DFT results

Q: What does PET-OMat-S (machine-learned potential) give for ScHfN (space group P-6m2)?
A: The C44 is 37.53 GPa, the νH is 0.273, the speed of sound (longitudinal, polycrystalline) is 5.059 km/s, the transverse sound velocity vt of the polycrystalline aggregate is 2.825 km/s and the Debye temperature from elastic constants is 374.4 K.